BaCaZn2Si2 in P-3m1 / r²SCAN / elastic constant C11: 131 GPa / elastic constant C12: 19.1 GPa / elastic constant C13: 33.1 GPa / elastic constant C33: 67.2 GPa / elastic constant C44: 39.1 GPa / elastic constant C14: 6.4 GPa
C14H12CdN4OS2 in #15 / r2SCAN+rVV10 / elastic constant C44: 9.6 GPa / elastic constant C55: 12.6 GPa / elastic constant C66: 8.3 GPa / elastic constant C15: 8.0 GPa / elastic constant C25: 2.4 GPa / elastic constant C35: 7.0 GPa
beta-PbLi in #221 / r²SCAN / elastic constant C11: 43.9 GPa / elastic constant C12: 31.3 GPa / elastic constant C44: 15.4 GPa
Ba4HfRu3O12 in R-3m / r²SCAN / elastic constant C11: 224 GPa / elastic constant C12: 78.6 GPa / elastic constant C13: 82.7 GPa / elastic constant C33: 262 GPa / elastic constant C44: 23.6 GPa / elastic constant C14: 2.7 GPa